Simulation summary

According to PBEsol on rescaled r2SCAN geometries, the Cu-Cu pair (Cu on Mo's site) in Mo (Im-3m) (108-site supercell, 4.44 Å apart, on lattice sites 4.46 Å apart, sharing 2 host neighbours) (remark: the same calculation in r2SCAN missed its lab check on indium's pairs in Cu and Ag) has a binding energy of the complex (positive if association is favoured) of 0.014 eV.
According to PBEsol on rescaled r2SCAN geometries, the defect pair of platinum and off-center nitrogen, each replacing one nickel atom, in nickel monosilicide (NiSi) (Pnma) (MnP-type, supercell with 96 lattice sites) (remark: not checked against measurements; may include binding to the vacancy beside N) has a binding energy of the lowest-energy configuration found (positive = attractive) of 0.324 eV.
According to r2SCAN, the B-N pair (interstitial B and interstitial N) in Ru (P63/mmc) (96-site supercell, 2.49 Å apart, sharing 3 host neighbours, B beside 6 Ru, N beside 6 Ru) (remark: not checked against measurements; may not be converged with the cell's size) has a binding energy of the complex (positive if association is favoured) of -0.310 eV.
According to RPBE on rescaled r2SCAN geometries, the Mn-Ru pair (Mn on Cu's site and Ru on Cu's site) in Cu (Fm-3m) (108-site supercell, 2.50 Å apart, on lattice sites 2.53 Å apart, sharing 4 host neighbours) (remark: the same calculation in r2SCAN missed its lab check on indium's pairs in Cu and Ag) has a binding energy of the complex (positive if association is favoured) of 0.246 eV.